Relaxed structures from a DFT study of Co(CH3CH(CH3)NCHCNCH(CH3)CH3)(iPr-dad) adsorbed on Co/Si-terminated CoSi2(110)

They can include metastable forms and reference structures, such as a clean host or a free molecule. Learned potentials proposed many of the starting structures, and made any amorphous part.

A slab (C16Co41H31N4Si80), relaxed in rev-vdW-DF2 with the first 72 atoms held:
172
Lattice="13.1029 0 0 -4.3676 12.3535 0 0 0 27.5" pbc="T T F"
Co 0 0 6
Co 6.551 0 6
Si 2.184 0.772 6
Si 8.735 0.772 6
Si 0 2.316 6
Si 6.551 2.316 6
Co 2.184 3.088 6
Co 8.735 3.088 6
Si 4.368 3.861 6
Si 10.919 3.861 6
Si 2.184 5.405 6
Si 8.735 5.405 6
Co -2.184 6.177 6
Co 4.368 6.177 6
Si 0 6.949 6
Si 6.551 6.949 6
Si -2.184 8.493 6
Si 4.368 8.493 6
Co 0 9.265 6
Co 6.552 9.265 6
Si 2.184 10.037 6
Si 8.735 10.037 6
Si 0 11.581 6
Si 6.551 11.581 6
Co 3.276 0 7.891
Co 9.827 0 7.891
Si 5.46 0.772 7.891
Si 12.011 0.772 7.891
Si 3.276 2.316 7.891
Si 9.827 2.316 7.891
Co -1.092 3.088 7.891
Co 5.459 3.088 7.891
Si 1.092 3.861 7.891
Si 7.643 3.861 7.891
Si -1.092 5.405 7.891
Si 5.46 5.405 7.891
Co 1.092 6.177 7.891
Co 7.643 6.177 7.891
Si 3.276 6.949 7.891
Si 9.827 6.949 7.891
Si 1.092 8.493 7.891
Si 7.643 8.493 7.891
Co -3.276 9.265 7.891
Co 3.276 9.265 7.891
Si -1.092 10.037 7.891
Si 5.46 10.037 7.891
Si -3.276 11.581 7.891
Si 3.276 11.581 7.891
Co 0 0 9.783
Co 6.551 0 9.783
Si 2.184 0.772 9.783
Si 8.735 0.772 9.783
Si 0 2.316 9.783
Si 6.551 2.316 9.783
Co 2.184 3.088 9.783
Co 8.735 3.088 9.783
Si 4.368 3.861 9.783
Si 10.919 3.861 9.783
Si 2.184 5.405 9.783
Si 8.735 5.405 9.783
Co -2.184 6.177 9.783
Co 4.368 6.177 9.783
Si 0 6.949 9.783
Si 6.551 6.949 9.783
Si -2.184 8.493 9.783
Si 4.368 8.493 9.783
Co 0 9.265 9.783
Co 6.552 9.265 9.783
Si 2.184 10.037 9.783
Si 8.735 10.037 9.783
Si 0 11.581 9.783
Si 6.551 11.581 9.783
Co 3.306 0.001 11.628
Co -1.088 3.075 11.615
Co 5.466 3.074 11.619
Co 7.619 6.177 11.615
Si 7.668 8.484 11.637
Co -3.269 9.276 11.605
Co 9.801 0.006 11.699
Si 5.51 0.764 11.74
Si 12.034 0.77 11.694
Si 3.281 2.313 11.678
Si 9.83 2.361 11.681
Si 1.099 3.845 11.707
Si 7.652 3.864 11.687
Si -1.111 5.383 11.698
Si 5.455 5.386 11.658
Si 3.28 6.935 11.728
Si 9.806 6.939 11.656
Si 1.021 8.504 11.713
Si -1.089 10.039 11.67
Si 5.472 10.023 11.708
Si -3.268 11.597 11.704
Si 3.247 11.623 11.725
Co 1.094 6.176 11.767
Co 3.276 9.263 11.766
Si 8.702 0.903 13.448
Si 2.092 10.039 13.406
Si 6.658 11.551 13.444
Si -0.031 2.344 13.535
Co 2.2 2.986 13.532
Si 10.962 3.838 13.546
Co 4.43 6.125 13.507
Co 10.828 6.154 13.513
Si -0.126 7.061 13.474
Si -2.276 8.451 13.499
Co 6.698 9.261 13.479
Co 0.038 0.018 13.588
Si 2.227 0.708 13.589
Si 6.524 2.397 13.557
Co 8.744 3.15 13.567
Si 4.373 3.813 13.557
Si 2.207 5.295 13.625
Si 8.639 5.461 13.555
Si 6.582 6.964 13.553
Si 8.844 10.049 13.582
Si -0.076 11.706 13.573
Si 4.464 8.467 13.655
Co -0.181 9.376 13.664
Co 6.564 0.056 13.752
C 0.784 6.974 15.111
N 1.58 5.843 15.231
Co 1.117 10.676 15.189
N 3.928 9.168 15.271
C 4.466 10.434 15.629
N -0.03 9.173 15.677
H 5.549 10.49 15.808
N 2.424 11.913 15.806
H 4.869 1.683 15.882
C 3.791 11.592 15.87
C 0.552 7.95 16.047
H -2.593 8.198 16.023
H 2.677 3.36 16.054
H 5.633 7.018 16.108
H 3.197 7.419 16.103
H 8.802 0.057 16.214
H 7.416 2.293 16.199
H -1.551 10.519 16.175
H 0.184 3.763 16.424
H 3.844 4.67 16.362
H 4.241 0.158 16.529
C 3.839 8.242 16.451
C 1.748 5.26 16.582
C 4.943 0.982 16.728
C 2.878 4.249 16.68
C -1.074 9.652 16.662
C 6.377 0.502 16.912
H -0.408 5.361 16.938
C 5.193 7.662 16.882
C -2.141 8.593 16.944
C 0.42 4.645 17.039
C 7.294 1.712 17.127
H 0.789 7.818 17.108
H 5.912 8.463 17.116
H 1.996 6.1 17.26
H 2.313 9.523 17.354
H 8.29 1.448 17.508
H -1.718 7.746 17.506
H -2.948 9.039 17.546
H 4.611 1.5 17.641
H 2.967 3.91 17.724
C 3.195 8.94 17.65
H 5.057 7.053 17.79
H 0.368 10.815 17.846
H 2.054 12.24 17.833
H 6.828 2.372 17.873
C -0.451 10.098 17.991
H 0.489 4.332 18.092
H 3.908 9.622 18.137
H 2.89 8.187 18.395
H -0.059 9.24 18.558
H -1.221 10.581 18.612
